{"compound": "H2PbFe2As2O10", "space_group": "C2/m", "system": "no spin", "method": "PBE", "relative energy vs. the run started from ferromagnetic order [meV per Fe atom]": 440.8}
{"compound": "FeCaSi2O6 hedenbergite", "system": "spin-restricted", "method": "AM05", "remark": "doubtful: it includes the strain energy of another functional's geometry", "relative energy vs. the run started from ferromagnetic order [meV per Fe atom]": 1029}
{"compound": "Bi2Fe2Rb", "space_group": "I4/mmm, No. 139", "system": "AFM, alternating (110) planes", "method": "r2SCAN", "remark": "doubtful: it includes the strain energy of another functional's geometry", "relative energy vs. the run started from ferromagnetic order [meV per Fe atom]": 148.9}
{"compound": "Fe2BiLaO6", "space_group": "R3, No. 146", "system": "AFM, alternating (0001) planes", "method": "rVV10+U", "remark": "doubtful: it includes the strain energy of another functional's geometry", "relative energy vs. the run started from ferromagnetic order [meV per Fe atom]": -235.9}
{"compound": "GeFe2O4", "space_group": "Fd-3m", "system": "no spin", "method": "PBE", "relative energy vs. the run started from ferromagnetic order [meV per Fe atom]": 915.5}
{"compound": "PdPtFe2", "space_group": "P4/mmm, No. 123", "system": "AFM, alternating (001) planes", "method": "PW91", "remark": "doubtful: it includes the strain energy of another functional's geometry", "relative energy vs. the run started from ferromagnetic order [meV per Fe atom]": 36.82}
{"compound": "L10 PdFe", "space_group": "P4/mmm, No. 123", "system": "spin-restricted", "method": "PBE", "remark": "doubtful: it includes the strain energy of another functional's geometry", "relative energy vs. the run started from ferromagnetic order [meV per Fe atom]": 860.2}